Computed values

amorphous In-Ga oxide (In:Ga = 1:5), Ga atom (neighbours O at 1.85, 1.87, 1.88 and 1.88 Å; nearest metal Ga at 2.98 Å; 5.17 Å from the defect) at an O vacancy with one H 2.8 Å away (charge 0; as H on metal; the missing O was bonded to 1 In and 2 Ga; the metals nearest to the vacant site are Ga at 2.1 Å, In at 2.2 Å, Ga at 2.6 Å, In at 2.8 Å and Ga at 3.2 Å) by LAK on r2SCAN geometries (remark: not checked against measurements; a learned potential made the glass; the isotropic part lacks core polarization; this form is never the stable one in HSE06) -> isotropic hyperfine parameter for ⁶⁹Ga 56.3 MHz, smallest-magnitude ⁶⁹Ga A-tensor principal value 54.5 MHz, intermediate-magnitude ⁶⁹Ga A-tensor principal component 54.9 MHz, largest-magnitude principal component of the gallium-69 hyperfine interaction 59.6 MHz
a-InGaZnO (In:Ga:Zn = 1:3:2), Ga atom (neighbours O at 1.84, 1.84 and 1.87 Å; nearest metal Zn at 2.79 Å; 1.93 Å from the defect) with the most spin in its sphere at an O vacancy with one H 3.9 Å away (charge 0; as H on metal; the missing O was bonded to 2 Ga and 1 Zn; the metals nearest to the vacant site are Zn at 1.4 Å, Ga at 1.9 Å, Ga at 2.3 Å, Zn at 3.1 Å and Zn at 3.7 Å) by HSE06 on r2SCAN geometries (remark: not checked against measurements; a learned potential made the glass; this method's Ga and In couplings were 30 to 70% too small in two measured radicals; the isotropic part lacks core polarization; this form is never the stable one in HSE06) -> isotropic hyperfine parameter for ⁶⁹Ga 1448 MHz, smallest-magnitude ⁶⁹Ga A-tensor principal value 1371 MHz, intermediate-magnitude ⁶⁹Ga A-tensor principal component 1374 MHz, largest-magnitude principal component of the gallium-69 hyperfine interaction 1599 MHz